Computed values

crystal & case & theory & remark & result \\
\hline
hydroxylated α-Al$_{2}$O$_{3}$(0001) termination with 15.3 μ-OH/nm² & O atom (in C12H27HfO3; bonded to C and Hf; accepting an H bond from O; O-C 1.41 Å, O-Hf 2.01 Å) of the adsorbed product of the step O-H* + Hf(OtBu)4 → O-Hf(OtBu)3* + tBuOH, surface concentration Γ = 0.73 nm⁻² & r2SCAN ΔSCF on r2SCAN+rVV10 geometries & its lab check passed, but had no case like this; the product may have lower forms & O 1s core-electron binding energy (CEBE) from the adsorbate-free substrate's vacuum level on a scale anchored to one measured line 534.36 eV; O 1s binding energy shift relative to the substrate peak 0.12 eV; initial-state component of the O 1s binding energy shift with respect to the substrate line 0.24 eV; ΔBE_final(O 1s) vs. substrate peak -0.12 eV \\
α-cristobalite-type SiO$_{2}$(101) with a surface fluorine concentration of 4.9 × 10¹⁸ atoms m⁻² & surface O atom (bonded to 2 Si; 1.4 Å below the surface's top heavy atom; one of 4 alike) & HSE06 ΔSCF on r2SCAN+rVV10 geometries & its lab check passed, but had no case like this & E$_{B}$(O 1s) (E$_{vac}$ = 0, calibrated to one experimental line) 539.24 eV; O 1s binding energy shift relative to the substrate peak 0.27 eV \\
hydroxylated monoclinic HfO$_{2}$($\bar{1}$11) surface (2.3 terminal OH/nm², 2.3 bridging OH/nm²) & surface O atom (bonded to Hf, and to C of the adsorbate; accepting an H bond from O; level with the adsorbate-free surface's top heavy atom) beside reacted CH2 (turned into CH3 (with H from the slab, on O)), surface concentration Γ = 0.76 nm⁻² & PBEsol ΔSCF on r2SCAN+rVV10 geometries & its lab check passed, but had no case like this; other products may be lower & O 1s core-electron binding energy (CEBE) from the adsorbate-free substrate's vacuum level on a scale anchored to one measured line 535.98 eV; O 1s binding energy shift relative to the substrate peak 0.64 eV \\
clean amorphous InGaZnO$_{4}$ surface & surface O atom (bonded to Ga and In, and to Al of the adsorbate; 0.3 Å below the adsorbate-free surface's top heavy atom) beside intact adsorbed AlCl3, surface concentration Γ = 0.86 nm⁻² & PBEsol ΔSCF on r2SCAN+rVV10 geometries & its lab check passed, but had no case like this; one small patch, and a learned potential made the glass & O 1s core-electron binding energy (CEBE) from the adsorbate-free substrate's vacuum level on a scale anchored to one measured line 536.62 eV; O 1s binding energy shift relative to the substrate peak 0.53 eV \\
hydroxylated monoclinic ZrO$_{2}$($\bar{1}$11) surface (4.5 bridging OH/nm²) & O atom (in C2F3O2; bonded to C; accepting 2 H bonds from O) of reacted CF3COOH (split into C2F3O2 (on Zr) and H (on O)), surface concentration Γ = 0.75 nm⁻² & r2SCAN ΔSCF on r2SCAN+rVV10 geometries & its lab check passed, but had no case like this; other products may be lower & O 1s core-electron binding energy (CEBE) from the adsorbate-free substrate's vacuum level on a scale anchored to one measured line 537.11 eV; O 1s binding energy shift relative to the substrate peak 2.45 eV; initial-state component of the O 1s binding energy shift with respect to the substrate line 1.11 eV; ΔBE_final(O 1s) vs. substrate peak 1.34 eV \\
Mo(110) surface with a 1/2 ML (2×1) oxygen overlayer in threefold sites & O atom (bonded to H, and to 3 Mo of the surface) of intact adsorbed OH, surface concentration Γ = 0.89 nm⁻² & RPBE ΔSCF on r2SCAN+rVV10 geometries & - & O 1s BE (vs. E$_{F}$, one-point calibration to experiment) 532.09 eV \\
MIM structure with a monoclinic ZrO$_{2}$(010) dielectric, TiN(001) electrodes and 5.5 × 10¹⁴ cm⁻² of excess O & O atom (bonded to 1 Ti at 1.98 Å and 2 Zr at 2.04 to 2.17 Å; 2.5 Å from the defect's centre; 1.9 Å into the monoclinic ZrO2(010) from the electrode's outer plane) at an O vacancy (2.0 Å into the monoclinic ZrO2(010) from the electrode's outer plane) in a stack & LAK ΔSCF on r2SCAN geometries & atoms' shifts narrowly missed their lab check; one small model of the interface; includes a wider rearrangement of the stack; atoms move off their sites; the defect has rebonded away from its first site; the oxide's binding energies are probably too high & O 1s BE (vs. E$_{F}$, calibrated to one measured line) 530.41 eV \\
pristine ruthenium (0001) substrate & O atom (in OH; bonded to H, and to 3 Ru of the surface) of the adsorbed product of the step H2O → OH* + H* (H2O dissociates at a bond to H), surface concentration Γ = 0.99 nm⁻² & PBEsol ΔSCF on r2SCAN+rVV10 geometries & the product may have lower forms & O 1s BE (vs. E$_{F}$, one-point calibration to experiment) 531.62 eV \\
bare TiN(100) surface & O atom (bonded to C, and to Ti of the surface) of intact adsorbed benzaldehyde, surface concentration Γ = 0.86 nm⁻² & r2SCAN ΔSCF on r2SCAN+rVV10 geometries & its lab check passed, but had no case like this & O 1s BE (vs. E$_{F}$, one-point calibration to experiment) 531.06 eV \\
gaseous tricarbonyl(nitrosyl)cobalt (Co(CO)3(NO)) & O atom (bonded to N), single molecule in vacuum & HSE06 ΔSCF on r2SCAN+rVV10 geometries & - & E$_{B}$(O 1s) (E$_{vac}$ = 0, calibrated to one experimental line) 539.96 eV; O 1s core-level shift with respect to O bound to 2 H atoms in gaseous H$_{2}$O 0.06 eV \\
TiN(001)/amorphous HfO$_{2}$/TiN(001) with an excess of 5.2 O atoms nm⁻² & O atom (bonded to 1 B at 1.42 Å, 1 Ti at 2.06 Å and 1 Hf at 2.12 Å; bonded to the added B; 1.9 Å into the amorphous HfO2 from the electrode's outer plane) at interstitial B (2.4 Å into the amorphous HfO2 from the electrode's outer plane) in a stack & LAK ΔSCF on r2SCAN geometries & atoms' shifts narrowly missed their lab check; one small model of the interface; the stack has a lower, rebuilt form; includes a wider rearrangement of the stack; the oxide's binding energies are probably too high & O 1s BE (vs. E$_{F}$, calibrated to one measured line) 531.78 eV \\
amorphous Si3N4 with 4.3 NH2 and 4.3 NH per nm² & O atom (bonded to Ru) of intact adsorbed RuO4, coverage 0.86 per nm² & r2SCAN ΔSCF on r2SCAN+rVV10 geometries & its lab check passed, but had no case like this; one small patch, and a learned potential made the glass; the surface is metastable, as it has a lower form; a bond of the surface opens; less sure, as electrons probably drifted into a level that the hole pulls down; about the mean of a spin-split line & O 1s core-electron binding energy (CEBE) from the adsorbate-free substrate's vacuum level on a scale anchored to one measured line 533.55 eV \\
Ir(111), with a quarter layer of O in fcc hollows (2×2) & surface O atom (bonded to H, and to Si of the adsorbate; 2.0 Å above the adsorbate-free surface's top heavy atom) beside reacted SiH2Cl2 (split into ClHSi (on Ir and O), OH (with O from the slab, with no bond to the surface) and Cl (on Ir)), coverage 0.98 per nm² & RPBE ΔSCF on r2SCAN+rVV10 geometries & its lab check passed, but had no case like this; other products may be lower & O 1s BE (vs. E$_{F}$, one-point calibration to experiment) 531.25 eV \\
bare wurtzite ZnO(10$\bar{1}$0) surface & surface O atom (bonded to 4 Zn; 1.0 Å below the surface's top heavy atom; one of 8 alike) & HSE06 ΔSCF on r2SCAN+rVV10 geometries & - & E$_{B}$(O 1s) (E$_{vac}$ = 0, calibrated to one experimental line) 535.76 eV; O 1s binding energy shift relative to the substrate peak 0.39 eV \\